Computed values

Calculations on the reaction [C4H6O2]H* + RuO4 → [C4H6O2]ORuO2(OH)* at a full inhibitor layer of butanoic acid (bound by nPrCOOH + OH* → C4H7O2* + H2O; 0.7 per nm²) on methylated amorphous SiO2 (a model of SiOCH), with 2.8 Si-CH3 and 1.4 OH per nm² (1.45 nm² cell) with rev-vdW-DF2//r2SCAN+rVV10 (remark: not checked against measurements; one patch of a glass that a learned potential made; the slab may have a lower form) yield an apparent activation energy relative to the separated reactants of 0.66 eV, an activation barrier from the adsorbed state of 0.93 eV and a reaction energy with the products still adsorbed, referenced to the separated reactants of -0.74 eV.

Calculations on the reaction [C5H7O2]* + HfCp(NMe2)3 → NMe2* + [C5H7O2]Hf(C5H5)(NMe2)2 (HfCp(NMe2)3 = (cyclopentadienyl)tris(dimethylamido)hafnium) at a full inhibitor layer of acetylacetone (enol) (bound by Hacac + NH2* → C5H7O2* + NH3; 3.4 per nm²) on a-Si3N4 slab terminated by NH2 (4.3 nm⁻²) and NH (4.3 nm⁻²) (in-plane cell area 1.16 nm²) with rev-vdW-DF2//r2SCAN+rVV10 (remark: not checked against measurements; a structure isn't fully relaxed; from a constrained structure, not a true saddle; its edge-sharing tetrahedra may be unusually reactive; one patch of a glass that a learned potential made; other bonds change too; the slab has a lower form) yield an apparent activation energy relative to the separated reactants of 4.76 eV and an activation barrier from the adsorbed state of 5.32 eV.